| crystal | symmetry | system | method | remark | result |
|---|---|---|---|---|---|
| CoNiSn₃(0001) surface | P3̄m1 | - | r2SCAN | on (0001), S next to Sn, H to Ni | barrier to splitting adsorbed H2S in r2SCAN 0.42 eV; barrier to splitting gaseous H2S in r2SCAN 0.28 eV; energy of H2S's fragments side by side in r2SCAN -0.61 eV; transition-state energy for splitting H2S in r2SCAN 0.28 eV |
| PdAsP(100) surface | P2₁3 | - | r2SCAN | on (100), S next to Pd, H to P | barrier to splitting adsorbed H2S in r2SCAN 0.15 eV; transition-state energy for splitting H2S in r2SCAN -0.33 eV; energy of H2S's fragments side by side in r2SCAN -0.66 eV |
| PtAg₃(111) surface | Pm3̄m | - | r2SCAN | on (111), nearest to Pt | barrier to splitting adsorbed H2S in r2SCAN 0.29 eV; energy of H2S's fragments side by side in r2SCAN -1.09 eV; transition-state energy for splitting H2S in r2SCAN -0.42 eV |
| NiB | Cmcm | (111) surface | r2SCAN | on (111), S next to B and Ni, H to Ni | barrier to splitting adsorbed H2S in r2SCAN 0.46 eV; transition-state energy for splitting H2S in r2SCAN -0.02 eV |